We ran rev-vdW-DF2//r2SCAN+rVV10 on the reaction Mg* + CH3CN(g) → Mg(CH3CN)* at a top Mg atom (originally bonded to 5 F) on MgF2 (110) (1.58 nm² cell) (remark: not checked against measurements) and found that its reaction energy of the ligand's uptake is -1.12 eV.
When Si substituting for Al paired with Hf substituting for Al in w-AlN (charge -1, spin 1/2, about Cs symmetry, nucleus: Hf with 5 N at 2.00 to 2.93 Å and 1 Si at 2.58 Å, part of the defect and with the most spin) is calculated with HSE06 (remark: hardly checked against measurements for such a metal; the orbital term is left out, and may be large; the isotropic part lacks core polarization), the isotropic ¹⁷⁷Hf hyperfine coupling a is -15.1 MHz and the axial ¹⁷⁷Hf hyperfine coupling b (A∥ = a + 2b) is -8.69 MHz.
We ran PBEsol ΔSCF on r2SCAN+rVV10 geometries on an N atom (bonded to 2 C and Ta, and to Si of the surface; N-C 1.49 to 1.50 Å, N-Ta 2.18 Å, N-surface Si 2.00 Å) of intact adsorbed Ta(NMe2)5 on clean Si(100)-p(2×2) with buckled dimers (coverage 0.85 per nm²) (remark: not checked against measurements; partly dissociated, with a bond stretched by over 18%; at best metastable, as a reacted form is lower) and found that its core-level N 1s binding-energy shift (relative to N bonded to 2 C and Ta in gaseous Ta(NMe2)5, a mean over 5 such atoms) is 2.39 eV.
We ran r2SCAN+rVV10 with HSE06 band edges on a Ta interstitial defect in stibnite Sb2S3 (remark: a lower state may be missing; spin-orbit coupling matters here, and is left out; less sure for a partly filled d or f shell) and found that its transition level above valence band (+3/+1) is 1.10 eV, its transition level below conduction band (+3/+1) is 0.73 eV, its transition level above valence band (+1/-1) is 1.31 eV, its transition level below conduction band (+1/-1) is 0.52 eV, its transition level above valence band (-1/-3) is 1.47 eV and its transition level below conduction band (-1/-3) is 0.35 eV.